DFT results

At the LAK on r2SCAN geometries level, a Zn atom (bonded to 4 O; 3.76 Å from the defect) at an O vacancy holding one H (charge -1; as H on metal; the missing O was bonded to 3 In and 1 Ga; nearest metals Ga at 2.0 Å, Ga at 2.2 Å, In at 2.3 Å, In at 2.3 Å and In at 2.9 Å) in amorphous InGaZnO4 (remark: such values missed their lab check; a learned potential made the glass; metals trap two of the electrons, and in HSE06 such forms are almost never as stable as charge +1; includes a lasting rearrangement of the glass) shows a ⁶⁷Zn quadrupole coupling constant (C_Q) of -11.0 MHz.